Simulation summary

With r²SCAN+rVV10, we obtain for polar orthorhombic (Pca21) HfO₂ with Ce on 25% of the cation sites (fully relaxed, single Hf₂₄Ce₈O₆₄ SQS) a mean Bader charge on Ce atoms of 2.41 e, a mean Bader charge on Hf atoms of 2.73 e and a mean Bader charge on O atoms of -1.32 e.
With r²SCAN+rVV10, we obtain for adsorbed WCl₆ on bare Ir(111) (coverage 0.98 per nm², reacted: split into WCl5 (on Ir) and Cl (on Ir), 1 W-Cl bond opened) (remark: this method missed its lab check; other products may be lower) a reactive adsorption energy from the gas (negative if exothermic) of -4.22 eV.
With HSE06 on r²SCAN+rVV10 geometries, we obtain for a freestanding ZrO₂ membrane with (110) faces and 6 cation layers, derived from the tetragonal P42/nmc polymorph (planes indexed using lattice constants 3.6, 3.6, 5.2 Å, after adsorption of 1 H₂O on each face of the 26 Å² cell) (remark: not checked against measurements; it may have no barrier to the lower form; sensitive to the arrangement of H; only metastable) a magnitude of the vacuum-level step across the film of 0.09 eV and a change in ionization potential relative to the bare film (from the bulk VBM, averaged over both surfaces) of -0.96 eV.
Calculations on a Zn atom (neighbours O at 1.90, 1.92, 1.93 and 1.94 Å; nearest metal Zn at 2.89 Å; 4.36 Å from the defect) at an O vacancy holding two H (charge +1; as two H on metals; the missing O was bonded to 4 Zn; nearest metals Zn at 1.8 Å, Zn at 2.1 Å, Zn at 2.5 Å, Zn at 2.8 Å and Ga at 3.4 Å) in amorphous In-Ga-Zn oxide (In:Ga:Zn = 1:3:6) with LAK on r²SCAN geometries (remark: a learned potential made the glass; the structure isn't a minimum in HSE06; the isotropic part lacks core polarization; this form is never the stable one in HSE06) yield a ⁶⁷Zn isotropic hyperfine parameter A_iso of -45.3 MHz, a principal value of A(⁶⁷Zn) with the smallest magnitude of -32.2 MHz, a ⁶⁷Zn HFC tensor principal value of intermediate magnitude of -38.5 MHz and a largest-magnitude ⁶⁷Zn A-tensor principal component of -65.1 MHz.
With r²SCAN+rVV10, we obtain for the W/o-Hf₀.₅Zr₀.₅O₂/W stack in short circuit ((001)-oriented Pca2_1 film, (110)-oriented metal) (8 cation planes thick, ordered alloy, bcc W strained to fit the film, abrupt single-domain model, polarization counted from cubic fluorite, with 1/2 H added for each outermost cation at its top interface, polarized away from the top interface, at the interface that the polarization points away from) (remark: not checked against measurements) an interfacial Hf–W contact density (Hf in the film, W in the electrode) of 13.9 per nm², a shortest contact distance between film Hf and electrode W atoms of 2.87 Å, an average Hf–W contact length (Hf in the film, W in the electrode) of 3.50 Å, an interfacial Zr–W contact density (Zr in the film, W in the electrode) of 12.6 per nm², a shortest contact distance between film Zr and electrode W atoms of 3.04 Å and an average Zr–W contact length (Zr in the film, W in the electrode) of 3.40 Å.
With PBE0-D3(BJ), we obtain for gaseous Bi(OEt)3 a shortest Bi-O bond length (center to ligand) of 2.044 Å, a longest Bi-O bond length, centre to ligand of 2.055 Å, an IAO net atomic charge on the central bismuth atom of 1.47 e and a QTAIM charge on the central Bi of 1.81 e.
With rev-vdW-DF2//r²SCAN+rVV10, we obtain for the reaction SiH3* + H* → SiH2* + H2(g) (elimination from an adsorbed fragment; the group's H leaves with the other site's H, and its Si atom bonds to that site) at an atom of a step's edge and a top atom bonded to it (Si-SiH3 and C-H) on otherwise H-covered 4H-SiC(000-1) with bilayer steps (2.62 nm² cell) (remark: not checked against measurements) an E_rxn to fully separated products of 1.99 eV, a ΔEr to the adsorbed product state, prior to desorption of 1.94 eV and an energy of desorption of the gaseous product of 0.05 eV.
With r²SCAN+rVV10, we obtain for a polar o-phase (Pca21) Hf₀.₅Zr₀.₅O₂ (010) film with 6 layers of metal ions and vacuum on both sides (polar axis c, Hf and Zr in alternate planes, with 1 × (3 O replaced by 2 N) on each face per 27 Å² cell) (remark: not checked against measurements) a polar displacement in the middle of the film as a fraction of the bulk value, along the bulk displacement direction of 108 %, a mid-film cation–anion polar displacement (in-plane magnitude) of 0.312 Å and an abs. OOP polar displacement, cations vs. anions, film center of 0.003 Å.
With rev-vdW-DF2//r²SCAN+rVV10, we obtain for the reaction C5H9O2* + H2O → tBuCOOH + OH* at a full inhibitor layer of pivalic acid (bound by tBuCOOH + NH2* → C5H9O2* + NH3; 3.4 per nm²) on a-Si₃N₄ slab terminated by NH₂ (4.3 nm⁻²) and NH (4.3 nm⁻²) (1.16 nm² supercell) (remark: r2SCAN+rVV10 missed its lab check on layers' densities and losses; a higher saddle may lie on the way; its edge-sharing tetrahedra may be unusually reactive; one patch of a glass that a learned potential made; the slab has a lower form) an ETS − EIS, with the adsorbed state as initial state (IS) of 0.97 eV and a ΔETS (vs. separated reactants) of 0.63 eV.
Calculations on an isolated system of one neutral nitrogen atom and one neutral cobalt atom (lowest-energy electronic solution found, head-on encounter, energy as ECM) with scalar-relativistic CCSD(T) (remark: not checked against measurements) yield a minimum approach distance at an energy of 1000 eV of 0.3599 Å and a minimum approach distance at an energy of 3000 eV of 0.2235 Å.
Calculations on gaseous SnMe3(OSiMe3) (name: trimethyl(trimethylsiloxo)tin) with ωB97M-V//ωB97X-D3(BJ) (remark: the ion is at best metastable) yield a tin 5p content of the orbital containing the added electron in the relaxed negative ion of 39 %, a tin 5s content of the orbital containing the added electron in the relaxed negative ion of 20 %, a carbon 2p content of the orbital containing the added electron in the relaxed negative ion of 14 %, an oxygen 2p content of the orbital containing the added electron in the relaxed negative ion of 11 %, a hydrogen 1s content of the orbital containing the added electron in the relaxed negative ion of 5 % and a carbon 2s content of the orbital containing the added electron in the relaxed negative ion of 4 %.
With r²SCAN+rVV10, we obtain for the reaction O-[C3H9Si]* + Hf(NMe2)4 → O-Hf(NMe2)3* + [C3H9Si]NMe2 (Hf(NMe2)4 = tetrakis(dimethylamido)hafnium) at a full inhibitor layer of (diethylamino)trimethylsilane (bound by SiMe3(NEt2) + H* → SiC3H9* + C4H11N; 2.5 per nm²) on amorphous HfO₂ with 6.7 OH/nm² (1.19 nm² supercell) (remark: an unconfirmed saddle; one patch of a glass that a learned potential made; other bonds change too) a Bader charge of the reacting O atom at the transition state of -1.54 e, a Bader charge of the reacting Si atom at the transition state of 2.95 e, a Bader charge of the reacting Hf atom at the transition state of 2.47 e and a Bader charge of the reacting N atom at the transition state of -1.28 e.